DFT results

bare In0.5Ga0.5As(110), surface As atom (bonded to In, and to 2 O of the adsorbate; 0.5 Å above the adsorbate-free surface's top heavy atom) beside reacted O3 (split into O2 (on As and Ga) and O (on As and Ga)), coverage 0.69 per nm²; r²SCAN ΔSCF on r²SCAN+rVV10 geometries (remark: its lab check passed, but had no case like this; the alloy is an ordered stand-in; other products may be lower); As 3d5/2 relative binding energy (substrate line set to zero): 1.95 eV; initial-state component of the As 3d5/2 binding energy shift with respect to the substrate line: 1.36 eV; final-state relaxation term in BE(As 3d5/2) − BE(substrate As 3d5/2): 0.59 eV